First-principles data

amorphous indium gallium zinc oxide with an atomic ratio of In:Ga:Zn = 5:1:6, O atom (bonded to 2 In and 2 Zn; 3.62 Å from the defect) at an O vacancy (charge +2; the missing O was bonded to 2 In and 2 Zn; nearest metals Zn at 2.1 Å, In at 2.2 Å, In at 2.6 Å, Zn at 2.8 Å and Zn at 3.1 Å) by DFT-r2SCAN (remark: not checked against measurements; a learned potential made the glass; without the cell's charged background, about 0.2 eV higher per unit of positive charge; with the core hole its sign may differ) => initial-state contribution to the O 1s binding energy shift from the average over O atoms in the defect-free film 0.03 eV, O 1s BE shift (initial state only, same atom, defective minus pristine) 0.20 eV
dissociation step *CHCHCCHC → *CHCHCCH + *C on the (100) facet of Rh by r2SCAN+rVV10//rev-vdW-DF2 (remark: not checked against measurements) => reaction energy for separately adsorbed reactants and products -1.01 eV
isolated Ni adatom on W(110) under 1.5% biaxial tensile strain by transition-state theory on RPBE with r2SCAN+rVV10's prefactor (remark: not checked against measurements) => per-path rate constant for hopping in the lowest-barrier direction at 25 °C 45000 s⁻¹, per-path rate constant for hopping in the lowest-barrier direction at 100 °C 1.3e+06 s⁻¹, per-path rate constant for hopping in the lowest-barrier direction at 250 °C 6.1e+07 s⁻¹, per-path rate constant for hopping in the lowest-barrier direction at 400 °C 5.2e+08 s⁻¹
Mn-doped SiGe (F-43m, 6.25% of Ge sites substituted, 1.5×10²¹ cm⁻³), non-SOC calculation, ordered alloy host at its undoped r2SCAN lattice constants, periodic neutral impurity array by LAK on r2SCAN geometries (remark: not checked against measurements; its carriers are neither clearly free nor bound) => magnetic moment per dopant atom 3 μ_B, magnetisation projected onto the Mn atom 3.56 μ_B, magnetic moment μNN on the neighbors of Mn -0.37 μ_B
bare β-Ga2O3(010), surface Ga atom (bonded to 5 O; 1.7 Å below the adsorbate-free surface's top heavy atom) beside the adsorbed product of the step Hf(NMe2)4 → Hf(NMe2)3* + NMe2*, coverage 0.73 per nm² by PBEsol ΔSCF on r2SCAN+rVV10 geometries (remark: its lab check passed, but had no case like this; the surface is metastable, as it has a lower form; its calibration, in a metal, may not carry over; the product may have lower forms) => binding energy Eb of the gallium 2p3/2 level with respect to the vacuum level of the surface without adsorbates (calibrated to one measured line) 1123.44 eV
SrZrO3 perovskite (1 Y replacing Zr, 1 H interstitial, 8-f.u. cell), lowest-energy configuration found, zero stress, space group P1, pseudocubic axes a ≤ b ≤ c, single-domain response at 0 K and constant strain by DFT (LDA) (remark: the same calculation in r2SCAN+rVV10 missed its lab check; the cell is polar, so this may be a frozen ferroelectric's response) => minimum principal static relative permittivity 27.3, intermediate principal static relative permittivity 32.3, largest principal component of the total (electronic + ionic) static dielectric tensor 35.3
alpha-Al2O3 in R-3c, Zn on Al's site next to interstitial H, net spin 0 μB at charge 0 and 1 μB at charge -1, in a metastable form at charge 0 by HISS (remark: one charge is never the lowest (negative U); from an extrapolated curve; such values missed their lab check) => relaxation energy in charge state -1, from the equilibrium geometry of charge state 0 4.19 eV
HfZrO4 in P-1, Pt on Zr's site, an ordered alloy by G0W0 from r2SCAN + r2SCAN relaxation energies (remark: spin-orbit coupling matters here, and is left out; less sure for a partly filled d or f shell; an unsure finite-size correction; the host's gap may be too narrow; not converged with the cell's size; not checked against measurements) => (2-/4-) level relative to the valence band maximum 4.81 eV
gas-phase abstraction reaction between Co(acac)2 and CH3 producing Co(CH3C(O)CHC(CH2)O)(acac) plus CH4, acac: acetylacetonate by PBE0-D3(BJ)//ωB97X-D3(BJ) (remark: the same calculation in ωB97M-V missed its lab check on activation energies) => activation enthalpy at 298 K (from separated reactants, quintet path) 22.7 kJ/mol
amorphous indium gallium zinc oxide with an atomic ratio of In:Ga:Zn = 1:3:6, O atom (bonded to 1 Ga and 3 Zn; 3.45 Å from the defect) at interstitial H (charge -1; as H on metal; nearest metals Zn at 1.7 Å, Ga at 1.7 Å, Zn at 2.5 Å, Zn at 2.9 Å and Zn at 3.1 Å) by LAK on r2SCAN geometries (remark: such values missed their lab check; a learned potential made the glass; usually not the lowest form at this charge) => ¹⁷O quadrupole coupling C_Q (eQV_zz/h) 2.52 MHz
bixbyite La2O3, Pb atom occupying a La lattice site (Pb_La), Wyckoff 8a site, 6-fold coordinated by O, mean neighbour distance 2.45 Å by DD-RSH-CAM (remark: spin-orbit coupling matters here, and is left out; r2SCAN misplaces the host's 4f levels; the host's gap may be too wide; this method missed its lab check) => (+/-) level relative to the valence band maximum 3.00 eV, (+/-) level's depth below the conduction band minimum 3.21 eV
hafnium oxide (HfO2) in Pca21, Mg–Si defect pair (Mg_Hf–Si_Hf), charge -3, spin 1/2, about C1 symmetry, nucleus: O with 1 Si at 1.67 Å, 1 Mg at 2.11 Å and 1 Hf at 2.14 Å, 1.67 Å from the atom with the most spin by PBEsol on HSE06 geometries (remark: the electron may be partly the host's own) => ¹⁷O Fermi contact term -40.0 MHz, uniaxial hyperfine constant b of the oxygen-17 nucleus (A∥ = a + 2b) -9.43 MHz, Voronoi atomic spin population ρ 0.057 electrons
solid Sm(diglyme)(hfac)3, molecular crystal, space group P21/c, 4 formula units per primitive cell, an ordered model of a disordered crystal by r2SCAN+rVV10//rev-vdW-DF2 (remark: the same calculation in rev-vdW-DF2 missed its lab check on differences between like compounds) => electronic sublimation energy (no vibrational corrections) 186.0 kJ/mol, sublimation enthalpy at 298 K from the static energy with a −2RT correction 181.0 kJ/mol
Hf-on-Si substitutional center near the interface of SiO2 with the polar basal planes of 4H-SiC, 2.5 Å into the amorphous SiO2 from interface 2, the C face, (000-1), of 4H-SiC against SiO2, at a site bonded to 1 C + 3 O by HISS (remark: one site in one model; includes a wider rearrangement of the stack; its rebonding leaves an atom further out short of a bond; the same calculation in HSE06 missed its lab check) => thermodynamic charge-state transition energy (+2/+1) measured from the valence band top of 4H-SiC 0.02 eV, thermodynamic charge-state transition energy (+1/-1) measured from the valence band top of 4H-SiC 1.80 eV, thermodynamic charge-state transition energy (-1/-2) measured from the valence band top of 4H-SiC 3.05 eV
regular Al–O bond near the Al2O3/As-terminated GaAs(001) interface, 2.7 Å into the amorphous Al2O3 from interface 1, the upper As-terminated (001) face of GaAs against Al2O3, total charge 0, reaction: Al-O + H2 → Al-H + H-O by r2SCAN + harmonic transition-state theory (remark: one path at one site in one model; the bonds that change differ from those named; only H's modes are counted; no tunnelling; not checked against measurements) => kH/kD for the forward reaction at 125 °C 2.0, kH/kD for the forward reaction at 400 °C 2.0, H/D KIE for the reverse step at 125 °C 3.8, H/D KIE for the reverse step at 400 °C 2.4
amorphous Nb2O5, reaction Nb-O + NH3 → Nb-NH2 + H-O of one molecule with one Nb-O bond, at one 1.84 Å bond picked for a low transition state, with the attacked Nb bonded to 5 O, and the leaving O to 2 Nb at an angle of 132° to the bond, with the molecule beside it, before it reacts by r2SCAN+rVV10 (remark: a learned potential made the glass; other bonds change too) => Nb(attacked)–O(leaving) distance 3.85 angstrom, Nb–N distance (attacked atom to the molecule's N) 2.28 angstrom, distance between the N of the molecule and the transferred H 1.02 angstrom, d(O_leaving–H_transferred) 2.16 angstrom